- niobium indium carbide MAX phase: HSE06 calculated band gap Eg 0.0 eV [measured: band gap 0 eV (a metal, no gap)]